Simulation summary

- hydrogen interstitial near the heterointerface of an amorphous HfO2 film on amorphous SiO2, amorphous HfO2 layer, 0.8 Å away from interface 1, bonded to 1 oxygen when the charge is +1 and to 2 hafnium when it is -1: HSE06 (remark: one site in one model; the H stays a proton, with its electrons on the stack's own atoms) total spin magnetic moment (q = 0) 1 μ_B, shortest bond distance from the H atom, to a neighbouring O, charge state 0 0.995 angstrom, IAO charge of the H atom, charge state 0 0.38 e, Hirshfeld spin moment of the Hf atom carrying the most spin, charge state 0 0.45 μ_B
- Sn on In's site with added F near the interface of amorphous HfO2 on amorphous In2O3, 3.0 Å into the amorphous In2O3 from interface 1: HSE06 (remark: one site in one model) total spin magnetic moment (q = +1) 1 μ_B, Hirshfeld spin moment of the O atom carrying the most spin, charge state +1 0.58 μ_B
- an O vacancy with added N near the interface of amorphous ZrO2 on amorphous Al2O3, 0.1 Å into the amorphous Al2O3 from interface 1: HSE06 (remark: one site in one model) total spin magnetic moment (q = +2) 1 μ_B, shortest bond distance from the N atom, to a neighbouring O, charge state +2 1.358 angstrom, IAO charge of the N atom, charge state +2 -0.33 e, Hirshfeld spin moment of the N atom carrying the most spin, charge state +2 0.63 μ_B
- interstitial H near the HfO2/GaAs(110) interface, 1.7 Å into the amorphous HfO2 from interface 2, the lower (110) face of GaAs against HfO2, bonded to 1 O at charge +1, bonded to 1 Ga + 1 Hf at charge -1: HSE06 (remark: one site in one model) total spin magnetic moment (q = +1) 0.00 μ_B, shortest bond distance from the H atom, to a neighbouring O, charge state +1 0.993 angstrom, IAO charge of the H atom, charge state +1 0.38 e
- one F atom on free-standing monolayer 1H-MoS2 with one S vacancy in the upper face, where it lands from below: HSE06-D3(BJ) on r²SCAN+rVV10 geometries total spin magnetic moment 1 μ_B, largest opposing on-site moment, absolute value inside the PAW augmentation sphere 0.30 μ_B, largest local magnetic moment (magnitude, within the PAW sphere) 0.63 μ_B, computed zone-center energy gap in a periodic sheet of 80 atoms 1.19 eV
- regular O atom (as a self-trapping site) near the interface of amorphous HfO2 on amorphous In3GaZn2O8, layer: amorphous In3GaZn2O8, distance from interface 1: 1.3 Å, bonded atoms: 1 Hf + 2 In: HSE06 (remark: one site in one model) total spin magnetic moment (q = 0) 0.00 μ_B
- one B atom on free-standing monolayer 1H-MoS2 with O in place of one S of the upper face, where it lands from above: HSE06-D3(BJ) on r²SCAN+rVV10 geometries (remark: bonds of the sheet break open) total spin magnetic moment 1 μ_B, computed zone-center energy gap in a periodic sheet of 81 atoms 1.31 eV
- C on O's site with added H near the interface of amorphous Al2O3 on amorphous InGaZn4O7, 6.6 Å into the amorphous InGaZn4O7 from interface 1: HSE06 (remark: one site in one model; the passivant doesn't stay bonded at the defect) total spin magnetic moment (q = 0) 1 μ_B, Hirshfeld spin moment of the C atom carrying the most spin, charge state 0 0.53 μ_B
- Zn replacing Al near the interface of an amorphous Al2O3 layer on amorphous In3GaZn2O8, d = 1.2 Å from interface 2 into a-Al2O3, local coordination 4 × O: HSE06 (remark: one site in one model) total spin magnetic moment (q = -1) 0.00 μ_B, shortest bond distance from the Zn atom, to a neighbouring O, charge state -1 1.893 angstrom, IAO charge of the Zn atom, charge state -1 1.54 e
- Fe on Ga's site with added H near the interface of Si3N4 on the polar faces of GaN, 3.2 Å into the GaN from its (0001) gallium-face interface with Si3N4 (interface 1): HSE06 (remark: one site in one model) total spin magnetic moment (q = +1) 5 μ_B, Hirshfeld spin moment of the Fe atom carrying the most spin, charge state +1 3.96 μ_B
- V_Al near the interface of coherently strained Al0.25Ga0.75N on GaN(0001), 3.5 Å into the Al0.25Ga0.75N from interface 2, the N-face (000-1) of GaN against Al0.25Ga0.75N, site bonded to 4 N: HSE06 (remark: one site in one model; the defect moves or rebonds away from this site) total spin magnetic moment (q = +2) 1 μ_B, shortest N-N distance across the vacancy in charge state +2 1.41 angstrom, Hirshfeld spin moment of the N atom carrying the most spin, charge state +2 0.42 μ_B
- vacancy of Pt beside an adatom of H in free-standing monolayer 1T-PtSe2: HSE06 (remark: the same atoms are lower as another defect; such sites, shapes and spins missed their lab check) net spin magnetic moment (q = -1) 0.0 μ_B, separation between the H atom and its closest neighbour, Se, for q = -1 1.48 angstrom, perpendicular height of the H atom above the sheet's outermost atomic plane for q = -1 1.11 angstrom, QB(H) at q = -1 -0.10 e, net spin magnetic moment (q = -2) 1 μ_B, separation between the H atom and its closest neighbour, Se, for q = -2 1.48 angstrom
- one S atom on free-standing monolayer h-BN with a tetravacancy centred on a missing N (the N and its three neighbours) whose 6 edge atoms are O, at the point of landing: r²SCAN+rVV10 total spin magnetic moment 2 μ_B
- Zn replacing Al near the interface of an amorphous Al2O3 layer on amorphous InGa3Zn2O8, d = 0.7 Å from interface 1 into a-Al2O3, local coordination 6 × O: HSE06 (remark: one site in one model) total spin magnetic moment (q = 0) 1 μ_B, shortest bond distance from the Zn atom, to a neighbouring O, charge state 0 1.954 angstrom, IAO charge of the Zn atom, charge state 0 1.58 e, Hirshfeld spin moment of the O atom carrying the most spin, charge state 0 0.43 μ_B
- S-site Al in free-standing 1T-HfS2 single layer: HSE06 (remark: a carrier spreads over the cell; such sites, shapes and spins missed their lab check) net spin magnetic moment (q = 0) 1 μ_B, separation between the Al atom and its closest neighbour, S, for q = 0 2.51 angstrom, perpendicular height of the Al atom above the sheet's outermost atomic plane for q = 0 0.91 angstrom, QB(Al) at q = 0 0.53 e
- single Si vacancy in the near-interface region of HfSiO4 on (001)-oriented Si, in Si, d = 1.8 Å from interface 1 (top Si(001) face/HfSiO4), site CN = 4 (Si): HSE06 (remark: one site in one model; the defect moves or rebonds away from this site) total spin magnetic moment (q = +2) 0.00 μ_B, shortest Si-Si distance across the vacancy in charge state +2 3.14 angstrom